DFT results

formula  case  functional  remark  smallest bonded Ir–Ir distance [Å]  maximum Ir–Ir bond length [Å]  surface–adsorbate Ir–Cl bond length [Å]
Ir(111)-(2×2) with 0.25 ML of O in fcc sites  surface Ir atom (bonded to 9 Ir, and to Cl of the adsorbate; 1.2 Å below the adsorbate-free surface's top heavy atom; one of 2 alike) beside intact adsorbed SiHCl3, coverage 0.98 per nm²  r2SCAN+rVV10  partly dissociated, with a bond stretched by over 18%; at best metastable, as a reacted form is lower  2.69  2.75  2.40